Crystal; Symmetry; System; Functional; Result
AgCd₂RhMg₄; No. 166; -; optB88-vdW; average DOS within approximately ±0.2 eV of the Fermi level 0.344 states/eV per atom
AlCr₄Mo; No. 216; +1.5% uniaxial strain along [110]; r2SCAN; "average DOS within approximately ±0.2 eV of the Fermi level 0.552 states/eV per atom; strain energy per atom 2.518 meV/atom; uniaxial stress (+ tensile, − compressive) 4.131 GPa"